MACE-MPA-0 (machine-learned potential) gives SrAs3 (space group C2/m) a formation energy of -0.6 eV per atom. DFT (LDA) predicts that hexagonal MoN₂ (space group P6₃/mmc) (under 2.5 GPa pressure) has a calculated smallest direct gap of 1.269 eV.